Simulation summary

GFN1-xTB (tight binding) run on CoSi (space group Fm-3m) finished: energy relative to the P213 structure = 138.4 meV/atom
LDA run on hexagonal FeSi (space group P63/mmc, #194), starting from the wurtzite structure (remark: doubtful: it includes the strain energy of another functional's geometry) finished: energy relative to the P213 structure = 865.2 meV/atom
BKS (force field) run on α-cristobalite SiO2 (space group P41212, #92) finished: energy relative to the P213 structure = -8.22 meV/atom